DFT results

With PBEsol, we obtain for Be6P2BiAs in Fmm2 (remark: doubtful: the cell and its end members may not have kept one structure) an energy of mixing from Be3PAs and Be3PBi in the Pmm2 structure of 3.651 meV/atom.